Calculated properties

Compound  Case  Theory  Remark  Result
the reaction C2H4* + O* → CH2CH* + OH* on Ni(111)  -  optB88-vdW//rev-vdW-DF2  the same calculation in rev-vdW-DF2 missed its lab check  barrier height from the separately adsorbed reactants 1.30 eV
Br in place of one Al atom 4.4 Å below the Al/Ir-terminated IrAl(110) surface  -  rev-vdW-DF2  this method missed its lab check on pure metals  E_f(Br_Al) vs. HBr(g) − 0.5 H₂(g) and solid Al 6.90 eV
amorphous SiO2 with 4.1 OH per nm², carrying the product of O-H* + Ru(dmpd)2 → O-Ru(dmpd)* + Hdmpd  reaction Ru(dmpd)* + H2 → RuH* + Hdmpd, in-plane cell area 1.45 nm²  optB88-vdW//r²SCAN+rVV10  not checked against measurements; a spin crossing wasn't calculated; one patch of a glass that a learned potential made; the precursor's own reaction is doubtful; the slab has a lower form  Ea from the adsorbed state 0.42 eV; energy of the transition state with respect to the separated reactants -0.07 eV
heavily cerium-doped β-Ga₂O₃ (C2/m) with dopants occupying 4.17% of the gallium sites (1.6×10²¹ atoms/cm³)  periodic neutral impurity centers of C1h symmetry, 6 O in the first coordination shell, pristine r2SCAN lattice vectors, non-SOC calculation  r2SCAN  the same calculation in HSE06 missed its lab check; dopant states pin the Fermi level, so the carrier count is an estimate  optical effective mass along a of the undoped host in the rigid-band approximation at the same electron concentration 0.350 m_0; electron optical effective mass along b from the rigid bands of the pristine host at equal carrier density 0.347 m_0; optical mass for E ⊥ ab in the rigid-band model of the undoped crystal at matched electron density 0.337 m_0